HISS gives interstitial-type H defect near the boundary of non-crystalline HfO₂ on non-crystalline In₂O₃ (5.4 Å into the amorphous HfO2 from interface 2, bonded to 1 O at charge +1, bonded to 2 Hf at charge -1) (remark: one site in one model; one charge is only metastable; the same calculation in HSE06 missed its lab check) a thermodynamic charge-state transition energy (+1/0) measured from the valence band top of amorphous In₂O₃ of 6.34 eV and a thermodynamic charge-state transition energy (+1/-1) measured from the valence band top of amorphous In₂O₃ of 3.98 eV.
harmonic transition-state theory on rev-vdW-DF2 predicts that scission of surface-bound Hf(NH₃)Cl₂ into surface-bound HfCl₂ and NH₃ on the Hf/N termination of HfN(100) (remark: this method missed its lab check on barriers; the program warned about an electronic state) has a 200 °C forward rate constant, log10(k/s⁻¹) of 4.4, a 300 °C forward rate constant, log10(k/s⁻¹) of 5.9, a 400 °C forward rate constant, log10(k/s⁻¹) of 6.9 and a log10 of the site-normalized backward rate constant in s⁻¹ at unit coverages, 300 °C of 5.8.